r2SCAN, initial state alone gives NiPdSi<sub>2</sub> [P2<sub>1</sub>/m] (element: Ni) a mean initial-state estimate of the Ni 2p3/2 binding energy of 853.49 eV and a range of the initial-state estimates of Ni 2p3/2 over the sites of 0.00 eV.